Simulation summary

crystal & symmetry & theory & result \\
\hline
Ni₄HfMg & F-43m, No. 216 & BEEF-vdW & Poisson's ratio (Hill average) 0.298; longitudinal speed of sound in a polycrystal 5.211 km/s; transverse speed of sound in a polycrystal 2.796 km/s; elastic Debye temperature 390.3 K \\
CaFePtSi2 & I-4m2 & DFT (r2SCAN) & density of states within about 0.2 eV of the Fermi level 0.366 states/eV per atom \\